DFT results

Sc2Al intermetallic (P63/mmc, no. 194), (10-10) surface, d_slab = 8.4 Å
functional: DFT-PBEsol
specific surface energy: 1.57 J m-2

TaSiC2 (P3m1, no. 156)
functional: SevenNet-l3i5 (machine-learned potential)
lowest ω_opt(Γ) (< 0 if imaginary): 147.2 cm⁻¹

Fe2PtNi intermetallic (Pmmm, no. 47), (110) surface, d_slab = 6.4 Å
functional: WC
net magnetization: 1.69 μB/atom

strontium cobalt rhenium oxide Sr2CoReO6 (I4/m, no. 87), (100) surface, d_slab = 11.2 Å
functional: DFT-PBE
remark: not the ground state
specific surface energy: 0.88 J m-2